Calculated properties

Calculations on a W atom (bonded to 6 Cl) of intact adsorbed WCl6 on bare RuAl(110) (coverage 1.00 per nm²) with r²SCAN ΔSCF on r²SCAN+rVV10 geometries (remark: not checked against measurements; at best metastable, as a reacted form is lower; less sure for a transition metal in a compound) yield a shift in W 4f7/2 core ionisation energy (binding energy plus adsorbate-free surface work function) relative to tungsten attached to 6 Cl in WCl6 gas of -5.71 eV, a tungsten 4f7/2 chemical shift (initial-state part, relative to tungsten bonded to 6 Cl in WCl6 vapour, after adding the work function of the surface without adsorbates) of -2.40 eV and a core-hole screening part of ΔE_B(W 4f7/2) relative to W coordinated by 6 Cl in WCl6(g), with the adsorbate-free work function Φ added of -3.31 eV.